DFT results

LAK on r2SCAN geometries gives an In atom (bonded to 6 O; 3.36 Å from the defect) at interstitial H (charge -1; as H on metal; nearest metals In at 1.9 Å, In at 2.0 Å, Ga at 2.8 Å, Ga at 3.2 Å and In at 3.4 Å) in amorphous ternary oxide containing indium and gallium in a mole ratio of 3 to 1 (remark: such values missed their lab check, which had only other elements; a learned potential made the glass; usually not the lowest form at this charge) a ¹¹⁵In NQCC (C_Q) of 157 MHz.